Compound; Space group; Method; Calculated band gap [eV]
NiRhSr; Imma, no. 74; vdW-DF3-opt1; 0.00